First-principles data

r2SCAN+rVV10 run on BGSe (Pmn21) finished: electron effective mass = 0.44 m_e
r2SCAN+rVV10 run on RbLiAgBr3 (P21/m) finished: electron effective mass = 0.42 m_e
r2SCAN+rVV10 run on C14H8Cl4K2O5 (C2/c) finished: electron effective mass = 4.40 m_e
r2SCAN+rVV10 run on NaHgAuS2 (Pccm) finished: electron effective mass = 0.48 m_e
r2SCAN+rVV10 run on PtSe2Br6 (P-1) finished: electron effective mass = 0.53 m_e
r2SCAN+rVV10 run on Cs3Sn2Br5Cl2 (I4/mmm) finished: electron effective mass = 0.25 m_e
r2SCAN+rVV10 run on Na3Sr2UTe6 (C2/m) finished: electron effective mass = 4.10 m_e
r2SCAN run on BaHfSi3O9 (P-6c2) finished: electron effective mass = 0.67 m_e